ordered Hf0.25Ti0.75N (space group Cmmm, #65), dilute-limit Si incorporation by r²SCAN → heat of solution of Si on N's site 3.34 eV, heat of solution of Si on N's site at saturation 4.13 eV, change of volume by one atom of Si on N's site 12.5 Å³
ScHf5N6 (space group C2/m), dilute Si solute by r²SCAN → heat of solution of Si on N's site 2.57 eV, heat of solution of Si on N's site at saturation 3.91 eV, change of volume by one atom of Si on N's site 13.9 Å³